the gas-phase reaction Zn(acac)2(py) → Zn(acac)2 + pyridine (acac: acetylacetonato, py: pyridine) was studied in a collision-limit estimate on ωB97M-V//PBE0-D3(BJ) (remark: not checked against measurements), where its log10 of an upper bound on the high-pressure rate constant in s⁻¹ (200 °C) equals 13.0.

Within a collision-limit estimate on ωB97M-V//PBE0-D3(BJ), the gas-phase reaction ZrCl3(NMe2) → ZrCl3 + NMe2 (remark: not checked against measurements) is found to have a log10 of an upper bound on the high-pressure rate constant in s⁻¹ (200 °C) of -22.0, a log10 of an upper bound on the high-pressure rate constant in s⁻¹ (300 °C) of -14.9 and a log10 of an upper bound on the high-pressure rate constant in s⁻¹ (400 °C) of -9.9.